When the hydrogen interstitial in zinc-blende SiGe (F-43m) (an ordered alloy, charge -1, C3v symmetry) is calculated with PBEsol at r2SCAN's lattice, the H-Si bond distance at the defect in the 64-site cell with one k-point is 1.636 Å. When the hydrogen interstitial in diamond cubic Si (charge -1, C3v symmetry) is calculated with r2SCAN (remark: may depend on the cell's size and k-points), the H–Si bond length at the defect is 1.685 Å and the net spin magnetic moment is 0 Bohr magnetons.